We ran r²SCAN+rVV10 on rock-salt AlN co-doped with 12.5 at.% B and 12.5 at.% Y (cation basis) (stress-free, one quasi-random Al36B6Y6N48 cell) (remark: this method missed its lab check) and found that its relative energy (wurtzite phase = 0) is 306.8 meV per formula unit.
We ran vdW-DF2 on AlCl3 adsorbed on Cu(100), with half a layer of Cl in fourfold hollows (c(2×2)) (coverage 0.99 per nm², intact) (remark: may include a relaxation of the slab itself) and found that its shortest interfacial Al-Cl bond, adsorbate Al to substrate Cl is 2.52 Å.
When an otherwise bare In₂O₃(111) slab in the bixbyite structure carrying 5.1 adsorbed HCl per nm² (1.78 nm² cell) is calculated with r²SCAN+rVV10 (remark: a rebuilt layer, which a real surface needn't reach), the avg. Bader partial charge prior to modification, surface In binding 1 added Cl is 1.90 e, the mean net atomic charge (Bader) after modification, surface In with 1 added Cl neighbours is 1.93 e, the mean d(In–O) of intact back bonds, pre-modification, surface In receiving 1 added Cl is 2.168 Å and the mean In–O back-bond length after modification, intact back bonds of surface In bonded to 1 added Cl is 2.190 Å.
When an O vacancy (charge +1; the missing O was bonded to 3 In and 1 Ga; nearest metals In at 2.1 Å, In at 2.2 Å, In at 2.3 Å, Ga at 2.3 Å and Ga at 3.3 Å) in amorphous InGaZnO4 is calculated with HSE06 on r²SCAN geometries (remark: not checked against measurements; a learned potential made the glass; it may ionize in a larger cell; this form is never the stable one in HSE06), the root-mean-square width of the entire electron spin resonance spectrum arising from indium, gallium and hydrogen hyperfine interactions is 220.0 mT, the rms EPR linewidth ΔB_rms (whole pattern, In, Ga and H hyperfine structure, top-contributing nucleus left out) is 96.5 mT and the spin-density participation ratio normalised to a cell of about 170 atoms is 0.072.
We ran r²SCAN on an O vacancy with 2 added H near the a-SiO₂/a-InGaZnO₄ interface (model 2) (1.7 Å into the amorphous SiO2 from interface 1) (remark: one site in one model; not checked against measurements) and found that its passivation energy gain relative to 2 free H atoms (positive = bound), for charge 0 both with and without the added atoms is 6.47 eV and its binding energy of 2 H relative to free atoms (positive = bound), with the Fermi level at the conduction band minimum of amorphous InGaZnO₄ is 6.47 eV.
We ran r²SCAN+rVV10 on one He atom in amorphous AlN (at one cell's lowest site, centred 2.28 Å from the nearest atom of the undisturbed glass, closest contact He to Al 2.32 Å, at rest) (remark: a learned potential made the glass) and found that its q_Bader(He) is -0.06 e, its maximum atomic displacement of the glass is 0.08 Å and its deformation energy of the glass is 0.03 eV.
We ran HSE06 ΔSCF on r²SCAN+rVV10 geometries on a C atom (in C13H17HfO4; bonded to H, 2 C and Hf; C-C 1.48 to 1.54 Å, C-Hf 2.29 Å) of the adsorbed product of the step O-Hf(MeCp)2(OMe)* + O3 → O-Hf(MeCp)(OMe)(MeCpO3)* (earlier: Hf(MeCp)2Me(OMe) binds at O-H and loses Me as CH4) on hydroxylated α-cristobalite SiO₂(101) (single silanols, 4.9 OH/nm²) (coverage 0.61 per nm²) (remark: its lab check passed, but had no case like this; the product may have lower forms) and found that its C 1s binding energy (referenced to the vacuum level of the adsorbate-free surface, calibrated to one measured line) is 289.28 eV.
We ran HISS on interstitially incorporated H close to where the SiO₂ film meets the 4H-SiC(11̄00) substrate (5.6 Å into the amorphous SiO2 from interface 2, bonded to 1 O at charge +1, bonded to 1 Si at charge -1, Fermi level at the VBM of 4H-SiC, against H2 molecules) (remark: one site in one model; the H stays a proton, with its electrons on the stack's own atoms; not checked against measurements) and found that its E_f (q = 0) is 2.27 eV.
We ran r²SCAN+rVV10 on antipolar orthorhombic (Pbca) HfO₂ doped with 6.25 cat.% Si (clamped to the polar phase's (111) plane at +3% biaxial strain, in its own lowest orientation, one quasi-random Hf30Si2O64 cell) and found that its average volume per cation is 33.79 Å^3 and its mean biaxial stress (tension positive) is 11.0 GPa.
We ran r²SCAN+rVV10 on a polar orthorhombic ZrO₂(111) thin film (space group Pca2_1) with nickel (111) top and bottom electrodes shorted together (6 cation planes thick, fcc Ni strained to fit the film, abrupt single-domain model, polarization counted from cubic fluorite, at the interface that the polarization points away from) (remark: not checked against measurements) and found that its area-normalised count of contacts from film oxygen to electrode nickel is 13.1 per nm², its minimum O(film)–Ni(electrode) interatomic distance d_min is 1.93 Å, its average O(film)–Ni(electrode) contact distance is 2.03 Å, its area-normalised count of contacts from film zirconium to electrode nickel is 28.4 per nm², its minimum Zr(film)–Ni(electrode) interatomic distance d_min is 2.86 Å and its average Zr(film)–Ni(electrode) contact distance is 3.14 Å.
When the Ge(NH₂) + F channel of gas-phase GeF(NH₂) dissociation is calculated with PBE0-D3(BJ)//ωB97X-D3(BJ) (remark: not checked against measurements), the bond dissociation energy D_0 is 5.36 eV.
We ran TASK on r²SCAN geometries on heavily zirconium-doped ZnO (P63mc, 6.25% of the zinc replaced, 2.6×10²¹ dopant atoms/cm³) (periodic array of neutral dopants, at the undoped r2SCAN lattice, no spin-orbit coupling) (remark: not checked against measurements) and found that its VBM shift upon doping, with host-core alignment is 0.061 eV, its unfolded weight at the valence band edge E_v is 67 %, its zirconium character of the valence band edge is 0.1 %, its doping-induced conduction band edge shift (aligned at the host cores) is -0.264 eV, its conduction-band-edge spectral weight after doping is 94 % and its CBM weight on Zr is 2.2 %.
We ran RPBE on the MnP-type PtSi(010) / 7.5 Cl atoms per nm² / MnP-type PtSi(010) junction (listed from the bottom up, close-packed rows parallel) (remark: the same calculation in r2SCAN missed its lab check; an idealized interface; the parted faces rebuild; a small or negative work is unsure; a lower structure may exist) and found that its W_sep,min is 0.03 J/m^2.
We ran ωB97M-V//ωB97X-D3(BJ) on the gas-phase ion-pair formation e⁻ + BMeI → BI⁻ + CH3⁺ + e⁻ (remark: not checked against measurements) and found that its thermochemical onset at 0 K is 12.16 eV.
When Al(CH2CHCH2)(C2H5)2 adsorbed on Al/Ir-terminated IrAl(110) is calculated with rev-vdW-DF2, the ΔZPVE on adsorption is 0.04 eV, the q_ads (Bader) is 0.21 e, the work-function difference between the surface with and without the adsorbate, one adsorbate per 1.02 nm² is -0.80 eV and the highest adsorbate normal-mode frequency (harmonic approximation) is 3062 1/cm.
When the reaction [C5H7O2]* + Ru(tmm)(CO)3 → [C5H7O2]Ru(tmm)(CO)2* + CO (Ru(tmm)(CO)3 = tricarbonyl(trimethylenemethane)ruthenium) at a full inhibitor layer of acetylacetone (enol) (bound by Hacac → C5H7O2* + H*; 2.6 per nm²) on bare C54-TiSi₂(001) slab (1.57 nm² cell, gas at 10 Pa) is calculated with transition-state theory on r²SCAN+rVV10 (remark: not checked against measurements; a higher saddle may lie on the way; from a constrained structure, not a true saddle; the slab has a lower form; with estimated vibrations), the k_B T² d ln k/dT for the reaction from the adsorbed state at 250 °C is 2.70 eV, the log10 of the prefactor of the reaction from the adsorbed state in s⁻¹ at 250 °C is 11.4, the log10 of the surface reaction rate constant relative to the adsorbed state, k in s⁻¹, T = 250 °C is -14.6 and the log10 of the reaction probability per surface collision at 250 °C is -27.4.
We ran GGA-PBEsol on a native silicon interstitial in Pd₂Si in No. 189 (remark: not checked against measurements; the crystal distorts easily, so it may depend on the cell) and found that its E_f,eff (300 °C, stoichiometric composition) is 0.74 eV.
We ran r²SCAN with spin–orbit coupling on Lu₈Te in No. 189 (r2SCAN structure) and found that its ρλ along the a axis at constant λ is 52.1 ×10⁻¹⁶ Ω m², its product of bulk resistivity and electron mean free path for current along c, with constant mean free path is 10.6 ×10⁻¹⁶ Ω m² and its resistivity times electron mean free path (same λ for all states, from the directional mean of the conductivity) is 22.6 ×10⁻¹⁶ Ω m².
When a slab model of the orthorhombic Pbcn ZrO₂ (101) surface (free-standing, 8 cation layers) (indexed on a 5.0 × 5.6 × 5.2 Å cell, with 3 H2O taken up on each face per 41 Å² cell) is calculated with r²SCAN on r²SCAN+rVV10 geometries (remark: not checked against measurements; the Pbcn crystal isn't quite a minimum; sensitive to the arrangement of H), the magnitude of the vacuum-level offset between the two faces is 0.00 eV.
When C on Si's site next to a vacancy of N in beta-Si3N4 in P63/m (charge +3, Cs symmetry, local vibrational mode: the 2nd highest of 2) is calculated with r²SCAN, the fraction of the mode's kinetic energy localized on the defect's C atom is 0.61, the kinetic energy distribution (KED) fraction for the more strongly contributing of 2 N atoms located 1.40 Å from the defect C is 0.11, the fraction of the mode's kinetic energy on an N atom 1.40 Å from the defect's C (smaller fraction of 2 such atoms) is 0.10, the fractional contribution to the kinetic energy of the mode from one nitrogen atom located 1.38 Å from the defect carbon is 0.04 and the polar angle θ of the displacement relative to c (defect C) is 1 degrees.
When the TaH + H channel of gas-phase TaH₂ dissociation is calculated with ωB97M-V//ωB97X-D3(BJ) (remark: not checked against measurements; a ground state's spin is unsure), the bond dissociation energy D_0 is 2.72 eV.
When the B + Cl system (two neutral atoms in free space) (lowest electronic state found, head-on collision, by centre-of-mass energy) is calculated with scalar-relativistic CCSD(T) (remark: not checked against measurements), the minimum internuclear distance at a collision energy of 1 eV is 1.246 Å, the minimum internuclear distance at a collision energy of 3 eV is 1.202 Å, the minimum internuclear distance at a collision energy of 10 eV is 1.098 Å, the minimum internuclear distance at a collision energy of 30 eV is 0.941 Å, the minimum internuclear distance at a collision energy of 100 eV is 0.705 Å and the minimum internuclear distance at a collision energy of 300 eV is 0.470 Å.
When a Ga atom (bonded to 4 O; to 5 O without the defect; 2.03 Å from the defect) at an O vacancy (charge +2; the missing O was bonded to 1 In, 1 Ga and 1 Zn; nearest metals Zn at 1.7 Å, Ga at 2.0 Å, In at 2.3 Å, Ga at 2.6 Å and Ga at 2.8 Å) in a-InGaZnO (In:Ga:Zn = 1:3:2) is calculated with HSE06 on r²SCAN geometries (remark: such values missed their lab check; a learned potential made the glass), the ⁷¹Ga NMR quadrupolar coupling parameter C_Q is 21.8 MHz.
When Si-Si bond cleavage by aqueous HF₂⁻ in the Si(OSiH₃)₃-SiH₃ cluster model of silicon beneath its native oxide (3 further explicit waters, etchant at 1 mol/L, associative path) is calculated with ωB97M-V/SMD//B3LYP-D4 (remark: this method missed its lab check), the Gibbs free energy of the reactant complex relative to the separated reactants at 25 °C is 35.9 kJ/mol, the first transition-state free energy referenced to the reactants at infinite separation (silicon–fluorine bond formation, 25 °C) is 46.3 kJ/mol, the relative free energy ΔG of the adduct IM1 at 25 °C (separated reactants taken as zero) is 35.5 kJ/mol, the ΔG(TS2, Si–Si cleavage) vs. separated reactants at 25 °C is 75.9 kJ/mol, the Gibbs free energy of the second intermediate (bond cleaved, new group on the central atom) relative to the separated reactants at 25 °C is 50.3 kJ/mol and the Gibbs free energy of TS3 (2 H transfers) relative to the separated reactants at 25 °C is 56.1 kJ/mol.
We ran rev-vdW-DF2 on a 3-layer-thick WS₂ nanosheet in AbA/BcB/CaC registry (sites lettered from the bottom, anions in capitals, doped by two symmetric gates, carriers at 300 K, atoms held fixed) (remark: not checked against measurements) and found that its proportion of carriers residing in layer 1 from the bottom for a total sheet hole density of 3×10¹³ cm⁻² is 0.19, its proportion of carriers residing in layer 2 from the bottom for a total sheet hole density of 3×10¹³ cm⁻² is 0.51, its proportion of carriers residing in layer 3 from the bottom for a total sheet hole density of 3×10¹³ cm⁻² is 0.30, its proportion of carriers residing in layer 1 from the bottom for a total sheet hole density of 1×10¹³ cm⁻² is 0.17, its proportion of carriers residing in layer 2 from the bottom for a total sheet hole density of 1×10¹³ cm⁻² is 0.55 and its proportion of carriers residing in layer 3 from the bottom for a total sheet hole density of 1×10¹³ cm⁻² is 0.28.
When Ga₂O₃ in No. 12 (β-gallia-type structure, axes b < c < a, β = 104°, in biaxial tension in (100), equal strains in the plane, free along its normal) is calculated with GGA-PBEsol (remark: past the first instability in r2SCAN), the in-plane Cauchy stress (σ_1 + σ_2)/2 under 8% biaxial strain is 15.0 GPa, the in-plane Cauchy stress (σ_1 + σ_2)/2 under 8.8% biaxial strain is 15.5 GPa, the in-plane Cauchy stress (σ_1 + σ_2)/2 under 9.4% biaxial strain is 15.5 GPa, the in-plane Cauchy stress (σ_1 + σ_2)/2 under 9.7% biaxial strain is 15.4 GPa and the in-plane Cauchy stress (σ_1 + σ_2)/2 under 10% biaxial strain is 14.6 GPa.
We ran a mean-field microkinetic model on rev-vdW-DF2 (worse than guessing on published processes) on thermal ALD of Al3Sc on Al/Sc-terminated Al3Sc(111) from ScCp3, then AlCl3, then H2 (doses: 10 Pa for 2 s then 100 Pa for 10 s then 100 Pa for 10 s, with 5 s purges) (remark: this model missed its lab check; the precursor already loosens a ligand as it lands; the model has no sink for the precursor's carbon, so any that stays limits growth; saturation is unsure, as dense layers rebuild the surface; no growth of Al3Sc, with solid C favoured; that may be false, as this functional puts deposition too far uphill; not yet steady) and found that its net Al deposition per ALD cycle at 200 °C is -0.018 atoms/nm² and its net Sc deposition per ALD cycle at 200 °C is -0.0060 atoms/nm².
When the etch step *ReBr2 + *Br → ReBr3(g) (the Re is an adatom, and takes Br from the terrace) on Re(0001) with 1.0 Br/nm² on the terrace (1.05 nm² cell) is calculated with r²SCAN+rVV10 (remark: not checked against measurements; the open-shell product is less sure), the effective activation energy E_a,eff (largest uphill climb from any state to a later one, desorption included) is 6.96 eV.
We ran ωB97M-V/SMD//B3LYP-D4 on the Si–Si oxidation reaction between the HO₂⁻ anion and the SiH₂(SiH₃)–SiH₃ molecular cluster model of silicon in water (3 further explicit waters, etchant at 1 mol/L, multistep oxidation) (remark: this method missed its lab check) and found that its ΔG‡ at 25 °C (maximum rise in G from the reactants or any prior minimum) is 48.7 kJ/mol, its per-bond log10 TST rate (rate in s⁻¹) for 1 M etchant at T = 25 °C is 4.3 and its log_10 of the per-bond second-order Eyring rate constant (M⁻¹ s⁻¹) at 25 °C in the dilute limit is 4.3.
When the reaction [C5H7O2]* + Ru(tmm)(CO)3 → [C5H7O2]Ru(tmm)(CO)2* + CO (Ru(tmm)(CO)3 = tricarbonyl(trimethylenemethane)ruthenium) at a full inhibitor layer of acetylacetone (enol) (bound by Hacac + OH* → C5H7O2* + H2O; 3.6 per nm²), less one molecule per cell, on a-Al₂O₃ (7.2 OH/nm²) (1.11 nm² cell, gas at 10 Pa) is calculated with transition-state theory on ωB97M-V//r²SCAN+rVV10 (remark: not checked against measurements; an unconfirmed saddle; one patch of a glass that a learned potential made; the slab has a lower form; with estimated vibrations), the log10(net TOF / s⁻¹) at 150 °C, without competing reactions is -17.2, the log10(net TOF / s⁻¹) at 250 °C, without competing reactions is -14.2 and the log10(net TOF / s⁻¹) at 350 °C, without competing reactions is -12.2.
We ran rev-vdW-DF2 on an adlayer of atomic Rh on Al/Rh-terminated RhAl(110) (1.01 nm² cell) (remark: lies above a mixture of thinner and denser layers in rev-vdW-DF2) and found that its eΦ at an adsorbate coverage of 9.9 per nm² is 5.06 eV, its mean atoms-in-molecules (Bader) net charge per adsorbate at 9.9 per square nanometre is -0.48 e, its eΦ at an adsorbate coverage of 11.9 per nm² is 5.14 eV, its mean atoms-in-molecules (Bader) net charge per adsorbate at 11.9 per square nanometre is -0.44 e, its eΦ at an adsorbate coverage of 13.8 per nm² is 5.20 eV and its mean atoms-in-molecules (Bader) net charge per adsorbate at 13.8 per square nanometre is -0.41 e.
When an O atom (bonded to 2 In, 1 Ga and 1 Zn; 2.99 Å from the defect) at an O vacancy holding one H (charge -1; as H on metal; the missing O was bonded to 1 In, 1 Ga and 2 Zn; nearest metals In at 1.7 Å, In at 2.1 Å, Zn at 2.2 Å, Ga at 2.7 Å and Zn at 3.2 Å) in amorphous In-Ga-Zn oxide (In:Ga:Zn = 1:1:2) is calculated with r²SCAN (remark: not checked against measurements; a learned potential made the glass; metals trap two of the electrons, and in HSE06 such forms are almost never as stable as charge +1; includes a lasting rearrangement of the glass; without the cell's charged background, about 0.2 eV higher per unit of positive charge; with the core hole its sign may differ), the O 1s BE shift (initial state only) vs. mean O BE of the defect-free film is 0.07 eV and the ΔE_B(O 1s, initial state) with respect to the same site in the defect-free cell is 0.29 eV.